Calculated properties

Al3Mn [No. 139] / r2SCAN / E_surf for the lowest-energy termination of the most easily formed face: 0.92 J m-2 / work function ϕ of the energetically favoured termination of the easiest-to-form crystal face: 4.26 eV